{"compound": "C3H6BiI2NS2", "space_group": "C2/c", "method": "r2SCAN+rVV10", "effective mass of holes at 7° to the c-axis [mₑ]": 3.1, "hole effective mass at 7 degrees from the direction perpendicular to the bc plane [mₑ]": 4.3, "hole eff. mass (b direction) [mₑ]": 12}
{"compound": "langasite-type barium tantalum gallium silicate", "method": "r2SCAN", "in-plane (ab) hole effective mass [mₑ]": 18, "c-axis hole effective mass [mₑ]": 2.3}
{"compound": "Rb2GaTiCl6", "space_group": "C2/m", "method": "r2SCAN+U+rVV10", "hole eff. mass (b direction) [mₑ]": 14, "a-axis hole mass mh,a [mₑ]": 18}
{"compound": "TlHSeO3", "space_group": "P-1, no. 2", "method": "r2SCAN", "effective mass of holes at 7° to the c-axis [mₑ]": 0.93, "hole mass 21° off [111] [mₑ]": 2.4, "hole mass 19° off [1−10] [mₑ]": 4.5}